Simulation summary

Compound  Case  Theory  Remark  Result
Al-site-doped AlSb (F-43m) with 5.4×10²⁰ Cd atoms per cm³ (3.12% of that sublattice)  periodic array of neutral dopants, at the undoped r2SCAN+rVV10 lattice, no spin-orbit coupling  HSE06 on r2SCAN geometries  this method missed its lab check  rigid-band m*_opt of the dopant-free host at matched hole concentration 0.413 mₑ; unscreened plasmon energy of the undoped host at matched hole density in the rigid-band approximation (RBA) 1.34 eV
BAs (F-43m) with Ge on 6.25% of the B sites (2.3×10²¹ cm⁻³)  periodic array of neutral dopants, at the undoped r2SCAN lattice, no spin-orbit coupling  r2SCAN meta-GGA  the same calculation in HSE06 missed its lab check  optical effective mass of the undoped host in the rigid-band approximation at the same electron concentration 0.404 mₑ; bare plasma energy for the same number of electrons in the rigid bands of the undoped host 2.79 eV
3C-SiC:O (F-43m, [O] = 1.5×10²¹ cm⁻³, 3.12% of C sites)  periodic array of neutral dopants, at the undoped r2SCAN lattice, site symmetry 3m, no spin-orbit coupling  r2SCAN meta-GGA  the same calculation in HSE06 missed its lab check; another form is close in energy, and other methods may prefer it  optical effective mass of the undoped host in the rigid-band approximation at the same electron concentration 0.413 mₑ; bare plasma energy for the same number of electrons in the rigid bands of the undoped host 3.18 eV
Be-doped BP (F-43m, 3.12% of B sites substituted, 1.3×10²¹ cm⁻³)  periodic array of neutral dopants, at the undoped r2SCAN lattice, no spin-orbit coupling  TASK on r2SCAN geometries  the same calculation in HSE06 missed its lab check  rigid-band m*_opt of the dopant-free host at matched hole concentration 0.374 mₑ; unscreened plasmon energy of the undoped host at matched hole density in the rigid-band approximation (RBA) 2.22 eV
Zn-doped BAs (F-43m, 6.25% of B sites substituted, 2.3×10²¹ cm⁻³)  periodic array of neutral dopants, at the undoped r2SCAN lattice, no spin-orbit coupling  r2SCAN meta-GGA  the same calculation in HSE06 missed its lab check  rigid-band m*_opt of the dopant-free host at matched hole concentration 0.379 mₑ; unscreened plasmon energy of the undoped host at matched hole density in the rigid-band approximation (RBA) 2.88 eV